When Mo at the coincidence interface of Rh(111) with Al-terminated α-Al2O3(0001) (substituting on the most open Rh site, one solute atom per 0.75 nm², matched at 3:1 surface cells, rotated by 30°, Al2O3 strained by -2.2% and -2.2%) is calculated with r²SCAN (remark: not checked against measurements; an idealized interface, with no sites tried inside the Al2O3; the cell's two interfaces act on each other across the thin layer; the host has moments that may be an artifact), the segregation energy from substitutional solution in bulk rhodium (negative when the solute is bound) is -0.22 eV. We ran r²SCAN on Ta in the symmetric tilt Σ3(112)/[1-10] GB of fcc Rh (substituting on the most compressed Rh site, one solute atom per 0.71 nm²) (remark: this method missed its lab check) and found that its segregation energy from substitutional solution in bulk rhodium (negative when the solute is bound) is 0.12 eV. We ran RPBE on Ti at the Rh/TiN coincidence interface (Rh(111) ∥ TiN(111), Ti-terminated) (one solute atom per 1.00 nm², matched at 16:13 surface cells, rotated by 13.9°, TiN strained by -0.4% and -0.4%) (remark: not checked against measurements; an idealized interface, with no sites tried inside the TiN) and found that its solute segregation energy to the lowest-energy site from a substitutional site in bulk Rh (negative if bound) is 0.13 eV. When Ru at the Rh/β-Si3N4 coincidence phase boundary, (111) plane of Rh against (0001) plane of β-Si3N4 (one solute atom per 1.56 nm², matched at 25:3 surface cells, rotated by 30°, Si3N4 strained by 2% and 2%) is calculated with RPBE (remark: not checked against measurements; an idealized interface, with no sites tried inside the Si3N4), the solute segregation energy to the lowest-energy site from a substitutional site in bulk Rh (negative if bound) is -0.06 eV. When interfacial Cu in the Rh(111)/Ta-TaN(0001) coincidence interface (Ta-terminated TaN, WC structure type) (substituting on the most compressed Rh site, one solute atom per 1.00 nm², matched at 16:13 surface cells, rotated by 13.9°, TaN strained by 1.5% and 1.5%) is calculated with r²SCAN (remark: not checked against measurements; an idealized interface, with no sites tried inside the TaN), the segregation energy from substitutional solution in bulk rhodium (negative when the solute is bound) is -0.20 eV. When Si at the coincidence interface of Rh(111) with Si-terminated 3C-SiC(111) (substituting for Rh 1.0 Å from the interface plane, one solute atom per 0.75 nm², matched at 4:3 surface cells, rotated by 30°, SiC strained by 0.7% and 0.7%) is calculated with r²SCAN (remark: not checked against measurements; an idealized interface, with no sites tried inside the SiC), the segregation energy from substitutional solution in bulk rhodium (negative when the solute is bound) is -0.12 eV. When Si at the Rh(111)/bcc Ta(110) coincidence interface (substituting for Rh 1.2 Å from the interface plane, one solute atom per 0.75 nm², matched at 6:5 surface cells, rotated by 19.5°, Ta strained by -0.4% and -2.4%) is calculated with r²SCAN (remark: not checked against measurements; an idealized interface, with no sites tried inside the Ta), the segregation energy from substitutional solution in bulk rhodium (negative when the solute is bound) is 0.00 eV. We ran r²SCAN on Si segregant at the O-terminated Rh(111)/SiO2(0001) coincidence interface (SiO2 as α-quartz) (substituting on the most compressed Rh site, one solute atom per 0.81 nm², matched at 13:4 surface cells, rotated by 13.9°, SiO2 strained by -1.5% and -1.5%) (remark: not checked against measurements; an idealized interface, with no sites tried inside the SiO2; a lower, rearranged form isn't counted) and found that its segregation energy from substitutional solution in bulk rhodium (negative when the solute is bound) is -1.25 eV.